Within ωB97M(2)//PBE0-D3(BJ), the gas-phase reaction BH3(OH2) → BH3 + H2O (remark: this method missed its lab check) is found to have a bond dissociation enthalpy (BDE) at 298 K of 50.3 kJ/mol.

the gas-phase reaction HfF2Cl2 → HfF2Cl + Cl was studied in CCSD(T)//PBE0-D3(BJ) (remark: not checked against measurements), where its bond dissociation enthalpy (BDE) at 298 K equals 506.9 kJ/mol.

the gas-phase reaction AlEt3(thf) → AlEt3 + THF (thf: tetrahydrofuran) was studied in ωB97M-V//PBE0-D3(BJ) (remark: this method missed its lab check), where its bond dissociation enthalpy (BDE) at 298 K equals 99.1 kJ/mol, its ΔG_rxn at 298 K and 1 bar equals 47 kJ/mol, its ΔG_rxn at 500 K and 1 bar equals 11 kJ/mol and its ΔG_rxn at 700 K and 1 bar equals -24 kJ/mol.

Within ωB97M-V//PBE0-D3(BJ), the gas-phase reaction VCl3(OEt) → VCl3 + OEt (remark: not checked against measurements; unsure, as CCSD(T) disagrees) is found to have a bond dissociation enthalpy (BDE) at 298 K of 297.1 kJ/mol, a ΔG_rxn at 298 K and 1 bar of 242 kJ/mol, a ΔG_rxn at 500 K and 1 bar of 203 kJ/mol and a ΔG_rxn at 700 K and 1 bar of 164 kJ/mol.

Within ωB97M-V//PBE0-D3(BJ), the gas-phase reaction Y(iBu)3 → Y(iBu)2 + iBu (remark: not checked against measurements) is found to have a bond dissociation enthalpy (BDE) at 298 K of 299.1 kJ/mol, a ΔG_rxn at 298 K and 1 bar of 236 kJ/mol, a ΔG_rxn at 500 K and 1 bar of 192 kJ/mol and a ΔG_rxn at 700 K and 1 bar of 149 kJ/mol.

Within PBE0-D3(BJ), the gas-phase reaction Hf(NMe2)4(NH3) → Hf(NMe2)4 + NH3 (remark: not checked against measurements) is found to have a bond dissociation enthalpy (BDE) at 298 K of 40.5 kJ/mol and a ΔrS(298 K, 1 bar) of 147 J/(mol K).

Within CCSD(T)//PBE0-D3(BJ), the gas-phase reaction RuF2 → RuF + F (remark: not checked against measurements; spin-orbit coupling is treated only roughly) is found to have a bond dissociation enthalpy (BDE) at 298 K of 527.8 kJ/mol.

Within ωB97M(2)//PBE0-D3(BJ), the gas-phase reaction PH2Ph → PH2 + Ph (remark: not checked against measurements; a structure keeps a stray imaginary mode) is found to have a bond dissociation enthalpy (BDE) at 298 K of 352.5 kJ/mol.